Formula; System; Method; Remark; log10 of the net rate per site in s⁻¹ at 150 °C, ignoring competing reactions; log10 of the net rate per site in s⁻¹ at 250 °C, ignoring competing reactions; log10 of the net rate per site in s⁻¹ at 350 °C, ignoring competing reactions; log10 of the net rate per site in s⁻¹ at 450 °C, ignoring competing reactions
a-HfO2 with 6.7 F/nm²; reaction HfCp(NMe2)3 → Hf(C5H5)(NMe2)2* + NMe2* (HfCp(NMe2)3 = (cyclopentadienyl)tris(dimethylamido)hafnium), lateral cell area 1.19 nm², under 10 Pa of gas; transition-state theory on r2SCAN+rVV10; "this method missed its lab check on sticking probabilities; a higher saddle may lie on the way; no saddle was found; one patch of a glass that a learned potential made; the product can fall back, so it assumes a further step that takes 1 s; the slab has a lower form"; 4.1; 4.1; 2.2; -0.4